Calculated properties

formula; space group; system; method; result
CoOBr; Pmmn; -; BEEF-vdW; formation energy -0.73 eV per atom
Zr5Si4; R-3m; under biaxial strain of +0.75% in the (0001) plane; r2SCAN; "density of states within about 0.2 eV of the Fermi level 0.331 states/eV per atom; mean in-plane stress, positive in tension 0.815 GPa"
NbNi3Ge2; P63/mmc; -; PBEsol; formation energy -0.41 eV per atom
Mg6Pt8ZnCd; Cmmm; -; r2SCAN; volume 15.5 Å³ per atom